DFT results

Task: estimate the DFT (PBEsol) result for a neutral P-site vacancy (VP) (site 3 of 3) in Al₅As₂P₃ (Cm) (30-atom supercell, elemental reference states).
Answer: formation enthalpy 4.03 eV

Q: What does PET-OMat-S (machine-learned potential) give for a neutral Ge-site vacancy (VGe) (site 1 of 3) in Ge₃N₈Si₃ (Pm) (28-atom supercell, elemental reference states)?
A: The formation enthalpy is 8.75 eV.

Task: estimate the SevenNet-l3i5 (machine-learned potential) result for a neutral S interstitial in SnPtSSe3 (P3m1) (24-atom cell, from the pure elements) (remark: doubtful: it includes the strain energy of another functional's geometry).
Answer: formation enthalpy 1.80 eV

Q: What does DFT (LDA) give for a neutral C interstitial in Si4C3Ge (Amm2) (48-atom cell, from the pure elements) (remark: doubtful: it includes the strain energy of another functional's geometry)?
A: The formation enthalpy is 1.93 eV.

Task: estimate the PET-MAD-S 1.6 (machine-learned potential) result for a neutral Te interstitial (Teᵢ) in Mo₃Se₂Te₆W (Pmm2) (24-atom supercell, elemental reference states) (remark: doubtful: it includes the strain energy of another functional's geometry).
Answer: formation enthalpy 3.45 eV

Q: What does DFT (LDA) give for a neutral C antisite on the N site (CN) in CHf₂N (P3̄m1) (36-atom supercell, elemental reference states)?
A: The formation enthalpy is 2.73 eV.

Q: What does PBE+D3(BJ) give for a neutral Se interstitial (Seᵢ) in HfS₂Se₂Sn (P2/m) (24-atom supercell, elemental reference states)?
A: The formation enthalpy is 1.12 eV.

Q: What does DFT (PBEsol) give for a neutral Si-site vacancy (VSi) (site 6 of 9) in GeSi₉ (R3m) (Si-rich environment, 40 atoms per supercell)?
A: The formation enthalpy is 3.14 eV.

Task: estimate the SevenNet-l3i5 (machine-learned potential) result for a neutral Ba-site vacancy (VBa) in BaCl₂ (Pnma) (Cl-rich environment, 24 atoms per supercell).
Answer: formation enthalpy 0.72 eV

Task: estimate the DFT (LDA) result for a neutral Si-on-Ti antisite (site 2 of 2) in TiSiC2 (P3m1) (32-atom cell, from the pure elements) (remark: doubtful: it includes the strain energy of another functional's geometry).
Answer: formation enthalpy 0.53 eV

Task: estimate the MACE-MPA-0+D3(BJ) (machine-learned potential) result for a neutral Al-site vacancy (VAl) (site 1 of 3) in Al₂O₃ (R3̄) (O-rich environment, 70 atoms per supercell).
Answer: formation enthalpy 2.89 eV

Q: What does DFT (PBEsol) give for a neutral Zn-site vacancy (VZn) (12-fold site) in SrZn₁₃ (Fm3̄c) (Zn-rich environment, 28 atoms per supercell)?
A: The formation enthalpy is 0.13 eV.

Task: estimate the DFT (LDA) result for a neutral N interstitial in Cu3Sn (P63/mmc) (24-atom cell, Cu-rich) (remark: doubtful: it includes the strain energy of another functional's geometry).
Answer: formation enthalpy 1.74 eV

Q: What does DFT (PBE) give for the neutral H interstitial (Hᵢ) in 2H-MoTe₂ (P6₃/mmc) (Te-rich environment, 24 atoms per supercell) (remark: doubtful: it includes the strain energy of another functional's geometry)?
A: The formation enthalpy is 0.70 eV.

Task: estimate the DFT (PBE) result for a neutral Sn-site vacancy (VSn) in MgN₂Sn (P6̄m2) (32-atom supercell, elemental reference states).
Answer: formation enthalpy 6.21 eV

Q: What does PBE+D3(BJ) give for a neutral H interstitial in HfTiS2Se2 (P-3m1) (24-atom cell, from the pure elements)?
A: The formation enthalpy is 0.20 eV.

Task: estimate the PET-OMAD-S (machine-learned potential) result for a neutral Si-site vacancy (VSi) (site 1 of 5) in GeSi₅Sn₆ (P1) (24-atom supercell, elemental reference states).
Answer: formation enthalpy 0.95 eV

Q: What does PET-MAD-S 1.6 (machine-learned potential) give for a neutral Ta-site vacancy (VTa) in N₂NbTa (P6̄m2) (36-atom supercell, elemental reference states)?
A: The formation enthalpy is 0.95 eV.

Q: What does DFT (LDA) give for a neutral In-site vacancy (VIn) in AlAs₄GaIn₂ (P4̄2m) (32-atom supercell, elemental reference states) (remark: doubtful: it includes the strain energy of another functional's geometry)?
A: The formation enthalpy is 3.82 eV.

Q: What does DFT (PBE) give for a neutral O interstitial (Oᵢ) in CrNaO₂ (C2/m) (32-atom supercell, elemental reference states) (remark: doubtful: it includes the strain energy of another functional's geometry)?
A: The formation enthalpy is 2.59 eV.

Task: estimate the DFT (r2SCAN) result for a neutral Sb antisite on the Ru site (SbRu) in Ru₃Sb (Pm3̄m) (Sb-rich environment, 32 atoms per supercell).
Answer: formation enthalpy 0.43 eV

Task: estimate the PET-OMat-S (machine-learned potential) result for the neutral Cu interstitial (Cuᵢ) in AsGa (Ga-rich environment, 32 atoms per supercell).
Answer: formation enthalpy 1.51 eV

Task: estimate the DFT (PBE) result for the neutral H interstitial (Hᵢ) in Mg₆S₇Zn (R3̄m) (42-atom supercell, elemental reference states) (remark: doubtful).
Answer: formation enthalpy 2.44 eV

Q: What does DFT (PBE) give for a neutral Ag-site vacancy (VAg) (next to 4 Ag, 4 Ni and 4 Sn) in Ag₃CuNi₂Sn₂ (Amm2) (32-atom supercell, elemental reference states) (remark: doubtful: it includes the strain energy of another functional's geometry)?
A: The formation enthalpy is -0.23 eV.

Task: estimate the DFT (r2SCAN) result for a neutral Nb-site vacancy (VNb) (site 2 of 2) in C₃Nb₄Ta₂ (C2/m) (27-atom supercell, elemental reference states) (remark: doubtful: it includes the strain energy of another functional's geometry).
Answer: formation enthalpy 5.05 eV

Task: estimate the DFT (LDA) result for a neutral S vacancy (site 2 of 4) in WMo3S8 (Pmm2) (24-atom cell, from the pure elements) (remark: doubtful: it includes the strain energy of another functional's geometry).
Answer: formation enthalpy 3.79 eV

Q: What does DFT (PBE) give for a neutral Ga-site vacancy (VGa) in CaGa₂Sb₂ (R3̄m) (35-atom supercell, elemental reference states)?
A: The formation enthalpy is 1.39 eV.

Q: What does optB86b-vdW give for a neutral Mo antisite on the W site (MoW) in MoN₂W (P6₃/mmc) (32-atom supercell, elemental reference states) (remark: doubtful: it includes the strain energy of another functional's geometry)?
A: The formation enthalpy is -0.57 eV.

Q: What does DFT (PBE) give for a neutral O-site vacancy (VO) (site 6 of 8) in HfO₈Ti₃ (Pm) (24-atom supercell, elemental reference states) (remark: doubtful: it includes the strain energy of another functional's geometry)?
A: The formation enthalpy is 6.03 eV.

Task: estimate the DFT (r2SCAN) result for a neutral Cu vacancy in AgCuS (Cmcm) (24-atom cell, from the pure elements).
Answer: formation enthalpy 0.29 eV

Q: What does PET-OMat-S (machine-learned potential) give for a neutral Hf-site vacancy (VHf) in vacancy-ordered double perovskite Cl₆Cs₂Hf (36-atom supercell, elemental reference states)?
A: The formation enthalpy is 12.90 eV.

Task: estimate the r²SCAN+rVV10 result for a neutral Pb antisite on the Te site (PbTe) in rock-salt PbTe (Fm3̄m) (Pb-rich environment, 32 atoms per supercell) (remark: doubtful: it includes the strain energy of another functional's geometry).
Answer: formation enthalpy 1.39 eV